Computed values

When R-stacked bilayer MoSe$_2$ halfway between the AbA BcB and AbA CaC stackings (under a normal load of 4 GPa, stacking sequence read from the bottom, uppercase = anion) is calculated with optB86b-vdW (remark: not checked against measurements; sensitive to the choice of valence shells), the stacking energy (enthalpy) relative to AbA BcB is 42.81 meV per unit cell and the interlayer spacing d (between the facing atomic planes) is 2.930 Å.